Computed values

[r²SCAN+rVV10] hydroxylated α-Al2O3(0001) with 15.3 bridging OH/nm², reaction O-H* + Mn(EtCp)2 → O-Mn(EtCp)* + EtCpH (first ligand exchange), 1.37 nm² surface cell (remark: the gas's spin state is unsure): ZPE(adsorbed state before reaction) − ZPE(separated reactants) = 0.00 eV, ΔZPE of reaction (separated reactants → separated products) = -0.01 eV
[r²SCAN+rVV10 on rev-vdW-DF2 geometries] bare rutile TiO2(110), ordered monolayer of the thiol C11H24S (R-SH → RS* + H*, R = undecyl, H* on a surface anion) (remark: this kind of calculation missed its lab check; sensitive to the slab's thickness; at one density or more, not every molecule is bonded to the surface; at one density or more, protons moved, so the layer isn't quite the equation's product): optimal packing density among 2.61, 3.49 and 5.23 (lowest energy per molecule) = 2.61 molecules/nm²
[harmonic transition-state theory on optB88-vdW//rev-vdW-DF2] the reaction Al(CH3O)(CH3)* → Al(CH3O)* + CH3* on Al-terminated D023-ZrAl3(110) (remark: the same calculation in rev-vdW-DF2 missed its lab check on barriers): log10 k_f(200 °C) in s⁻¹ = 3.0, log10 k_f(300 °C) in s⁻¹ = 4.7, log10 k_f(400 °C) in s⁻¹ = 5.9, log₁₀(k_−1/s⁻¹), reverse step, per site with θ = 1 for each reacting adsorbate, T = 300 °C = 11.5
[PBEsol on r²SCAN geometries] titanium mononitride [Fm-3m], solute Nb atoms, chemical-potential range limited by precipitation of the pure elements or by vacancies forming spontaneously, without other compounds as competing phases (remark: not checked against measurements; this route is in doubt): Ti-rich equilibrium activation enthalpy of interstitial diffusion, with its most stable site as the zero of energy = 11.74 eV, N-rich equilibrium activation enthalpy of interstitial diffusion, with its most stable site as the zero of energy = 14.28 eV
[optB88-vdW//rev-vdW-DF2] Co(CH2CHCH2)(CO)3 on Co/Si-terminated CoSi(100) with 14.1 preadsorbed Si atoms per nm², surface cell area 1.56 nm² (remark: the same calculation in rev-vdW-DF2 missed its lab check on clean surfaces; the surface itself rearranges; an adsorbed state may be short-lived): adsorption energy penalty vs. the clean surface (positive = weaker binding) = 0.94 eV
[PBEsol with a finer k-mesh on r²SCAN+rVV10 geometries] orthorhombic (Pca2_1) Hf0.5Zr0.5O2(001) ferroelectric capacitor with N-terminated NbN(111) electrodes at zero bias, 8 cation layers, ordered alloy, rock-salt NbN strained to match the film, abrupt interfaces, single domain, polarization referenced to cubic fluorite (remark: the same calculation in HSE06 missed its lab check; an electrode reconstructed): p-type Schottky barrier with polarisation pointing towards the interface = 0.74 eV
[LAK on r²SCAN geometries] amorphous GaZnO_x (Ga/Zn = 1/1), O atom (bonded to 2 Ga and 1 Zn; 3.71 Å from the defect) at an O vacancy holding one H (charge -1; as H on metal; the missing O was bonded to 2 Ga and 1 Zn; nearest metals Ga at 1.2 Å, Ga at 1.7 Å, Zn at 2.7 Å, Ga at 3.5 Å and Zn at 3.6 Å) (remark: such values missed their lab check; a learned potential made the glass; metals trap two of the electrons): NQCC C_Q for ¹⁷O = 5.00 MHz
[ωB97M-V/SMD//B3LYP-D4] scission of the germanium–oxygen bond in Ge(OH)3-OSiH3 (a molecular model for the oxide of SiGe) by HF in water, associative pathway, 2 additional explicit waters, etchant concentration 1 mol/L (remark: this method missed its lab check; the change with temperature is unreliable): maximum Gibbs energy rise from the reactants or any minimum to a later transition state at 80 °C = 47.1 kJ/mol, log₁₀(k_TST/s⁻¹) per bond (80 °C, [etchant] = 1 M) = 5.9
[HSE06 on r²SCAN geometries] amorphous In-Zn oxide (In:Zn = 1:1), O atom (bonded to 3 In; 3.11 Å from the defect) at an O vacancy (charge +2; the missing O was bonded to 1 In and 2 Zn; nearest metals Zn at 2.1 Å, Zn at 2.1 Å, In at 2.5 Å, In at 3.4 Å and Zn at 3.5 Å) (remark: such values missed their lab check; a learned potential made the glass): NQCC C_Q for ¹⁷O = 5.70 MHz
[r2SCAN meta-GGA] β-Ga2O3 [C2/m], interstitial H next to interstitial O, net spin 1 μB at charge +2 and 0 μB at charge +1 (remark: the pair isn't bound at some charges; from an extrapolated curve; such values missed their lab check): ΔE_rel at q = +2, initial geometry q = +1 = 1.10 eV, S (q = +2, from the q = +1 geometry) = 34
[r²SCAN+rVV10//rev-vdW-DF2] SiH2CH3 adsorbed on Si-terminated CoSi2(111) precovered with 5.4 Co per nm², surface cell area 1.12 nm² (remark: the same calculation in rev-vdW-DF2 missed its lab check on clean surfaces; may include the slab's own magnetism): formation energy relative to CH4(g), SiH4(g) and H2(g) = -2.17 eV, adsorption energy penalty vs. the clean surface (positive = weaker binding) = -1.42 eV
[optB88-vdW on rev-vdW-DF2 geometries] (111) face of bare iridium, ordered monolayer of the thiol C6H6S (R-SH → RS* + ½ H2, R = phenyl) (remark: not checked against measurements; a thicker slab probably binds a little more strongly; a small difference, which magnifies errors): differential reaction energy per molecule from 3.93 to 4.49 molecules/nm² (negative = favorable) = -0.4 eV, differential reaction energy per molecule from 4.49 to 5.24 molecules/nm² (negative = favorable) = -0.5 eV
[PBEsol on rescaled r²SCAN geometries] additional Cl atom in a-Ta75Si25, in one cell, at the highest saddle of the easiest endless path, with nearby atoms Ta 2.33, Ta 2.34, Ta 2.40, Ta 2.41, Ta 2.95 Å away, without zero-point energy (remark: not checked against measurements; a most stable site has a host atom moved to another place, and a lower one may have been missed; for H in metallic glasses such barriers are mostly above the measured ones; a learned potential made the glass): diffusion energy barrier = 2.13 eV
[HSE06//r²SCAN+rVV10] initially bare α-MoO3(010), after adsorbing 10.8 HBr per nm², reaction HBr(g) → HBr(surface, split or whole), 1.29 nm² cell (remark: not checked against measurements; a rebuilt layer, which a real surface needn't reach; the slab may be too thin): mean reaction energy between zero coverage and this coverage = -0.20 eV, mean reaction energy between 7.0 nm⁻² and this coverage = -0.05 eV
[r2SCAN meta-GGA] B impurity at the bcc-W Σ11(113)[1-10] STGB, area per solute atom of 1.00 nm² (remark: not checked against measurements): energy to move an interstitial solute from bulk W to the free surface, solute as found on cleavage (negative if bound) = -3.82 eV
[HSE06 hybrid DFT] hexagonal germanium oxide, complex of a vacant oxygen site and a hafnium dopant on a germanium site, charge +1, spin 1/2, about C1 symmetry, nucleus: O with 2 Ge at 1.74 to 1.77 Å, 1.77 Å from the atom with the most spin (remark: this charge is never the stable one): net p-electron spin within the atom's projector augmented-wave sphere = 0.055 electrons
[RPBE on r²SCAN geometries] silicon dioxide, recoil event initiated on the silicon sublattice, alpha-quartz phase, 4 bonds to oxygen, simulation cell of 180 atoms at 0 K, initial velocity roughly 3° from [10-10] and 50° from head-on to a bonded neighbour, O atom 4.0 Å forward along that line and 1.0 Å off it, one run with recoil energy 35.7 eV (remark: not checked against measurements): maximum potential energy along the trajectory relative to the perfect crystal = 24.93 eV
[r²SCAN on HSE06 geometries] wurtzite gallium(III) nitride [P63mc], potassium dopant on a gallium site, charge +1, spin 3/2, about Cs symmetry, nucleus: Ga with 4 N at 1.93 to 1.95 Å, 1.95 Å from the atom with the most spin (remark: a state with opposed spins is lower; the ground state is unsure; the isotropic part lacks core polarization; in a test radical the isotropic part was over 25% off the all-electron value): Fermi contact term for ⁶⁹Ga = -29.5 MHz, dipolar hyperfine coupling T(⁶⁹Ga) (A∥ = A_iso + 2T) = -0.59 MHz
[HSE06 on r²SCAN geometries] amorphous InZnO_x (In/Zn = 5/1), hydroxyl's O at interstitial H (charge -1; with two electrons trapped on metals) (remark: such values missed their lab check; a learned potential made the glass; most sites may ionize in a larger cell; some sites aren't minima in HSE06; most sites include a lasting rearrangement of the glass; most sites are probably less stable than at charge +1): mean abs(C_Q) of ¹⁷O bonded to 1 In and 1 Zn (4 sites) = 5.96 MHz
[r²SCAN+rVV10 with HSE06 band edges] ordered Mg0.5Zn0.5Se [P-4m2], fluorine dopant on a selenium site, atomically ordered alloy (remark: this method missed its lab check): upper limit of the stable charge-state range = 1 e, minimum stable charge state = -1 e
[r²SCAN ΔSCF on r²SCAN+rVV10 geometries] amorphous InGaZnO4 surface at a coverage of 6.9 OH per nm², surface O atom (bonded to 2 Zn, and to Zr of the adsorbate; accepting an H bond from O; 1.7 Å below the adsorbate-free surface's top heavy atom) beside the adsorbed product of the step O-H* + O-Zr(NMe2)3* → (O)2Zr(NMe2)2* + HNMe2 (earlier: Zr(NMe2)4 binds at O-H and loses NMe2 as HNMe2), coverage 0.86 × 10¹⁴ cm⁻² (remark: its lab check passed, but had no case like this; one small patch, and a learned potential made the glass; the surface is metastable, as it has a lower form; the product may have lower forms): O 1s binding energy (referenced to the vacuum level of the adsorbate-free surface, calibrated to one measured line) = 534.28 eV, O 1s relative binding energy (substrate line set to zero) = -0.26 eV, O 1s XPS shift due to initial-state effects, measured from the substrate's own peak = -0.32 eV, O 1s XPS shift due to final-state effects, measured from the substrate's own peak = 0.06 eV
[RPBE on rescaled r²SCAN geometries] Al3Os2 [I4/mmm], isolated 0.36 nm thick (101) slab, 6 atomic planes, both surfaces truncated at the Al plane 0.59 Å above the next Al plane, current in the [1-1-1] direction at 300 K (remark: not checked against measurements): ballistic conductance per unit width G/W = 1.29 G₀/nm, area-normalized ballistic conductance = 0.272 ×10¹⁵ S/m², per-area ballistic conductance ratio (G/A)/(G/A)_bulk = 0.907, σ/σ_bulk in the constant relaxation time approximation with τ = τ_bulk = 0.532
[rev-vdW-DF2//r²SCAN+rVV10] SF6 on the bare Cu2O(111) surface, molecular adsorbate, areal density 0.81 nm⁻² (remark: not checked against measurements; at best metastable, as a reacted form is lower in r2SCAN+rVV10): E_ad (negative values indicate attraction to the surface) = -0.19 eV
[r²SCAN+rVV10] single Ni atom adsorbed on Au(111) at a biaxial strain of −3%: energy in the hcp hollow less that in the fcc hollow = 0.032 eV